Q: What does r2SCAN give for Ni2PdSi (Cmcm)?
A: The calculated density is 8.67 g/cc, the signed distance to the hull of all other phases (positive above) is 44 meV per atom, the E_coh per atom is 4.97 eV atom⁻¹ and the DOS(EF) is 0.51 per eV per atom.

Task: estimate the r²SCAN+U result for LiO10V4 (Pmn21).
Answer: modulus of rigidity 28 GPa and Young's modulus E 72 GPa

Task: estimate the r²SCAN's bands fitted to HSE06's (with spin-orbit coupling) result for Al2GeTe (I-42d) (temperature: 600, bands: hse06, doping: 19).
Answer: bandgap of the input band structure (HSE06 with spin-orbit coupling, negative if the bands overlap) 1.40 eV

Task: estimate the r2SCAN result for In2LaPd (Cmcm).
Answer: enthalpy of formation -0.77 eV atom⁻¹

Q: What does r²SCAN0 give for Al2O7Sm2Sr (I4/mmm)?
A: The mean atomic volume is 11.2 Å³ per atom.

Q: What does r²SCAN+rVV10 give for As2Pb3 (R-3m)?
A: The bulk modulus B is 41 GPa.

Q: What does r2SCAN give for Na2SO3 (P-3)?
A: The magnetic moment per atom is 0.00 μB/atom.

Task: estimate the HSE06 result for Ca5Sb2Te2 (Cmce).
Answer: computed E_gap 1.32 eV